Q: What does r2SCAN+rVV10 give for the band of the wag of GeH2 bonded to two Si (mixed with the twist of GeH2 bonded to two Si; one mode per cell) at the reacting site before the step H* + H* → H2(g) (with one atom from each of two neighbouring top atoms that aren't dimerised (SiH-H and GeH-H); each site atom also has an outer H) on Si(001)-(2×1) surface covered with adsorbed hydrogen (2.4 nm² cell)?
A: The harmonic wavenumber is 588 cm-1 and the harmonic wavenumber with D in place of H is 422 cm-1.

Q: What does rev-vdW-DF2 give for the band of the bend of OH bonded to Si (one mode per cell) at the reacting site after the step O-H* + Hf(NEtMe)4 → O-Hf(NEtMe)3* + HNEtMe on alpha-cristobalite SiO2 (101) surface carrying 4.9 × 10¹⁴ single silanols/cm² (1.6 nm² cell) (remark: such values missed their lab check in r2SCAN+rVV10; the product may have lower forms)?
A: The harmonic wavenumber is 1242 cm-1.

Q: What does PBEsol give for the band of the bend of NH bonded to two Si (mixed with the torsion of NH2 bonded to Si; the 4th highest in wavenumber of 4 such; one mode per cell) at the reacting site before the step N-HfCl3* + NH3 → N-HfCl2(NH2)* + HCl (earlier: HfCl4 binds at N-H and loses Cl as HCl) on NH2/NH-terminated β-Si3N4(0001) (6.0 NH2 nm⁻², 6.0 NH nm⁻²) (1.5 nm² cell) (remark: such values missed their lab check in r2SCAN+rVV10)?
A: The harmonic wavenumber is 688 cm-1.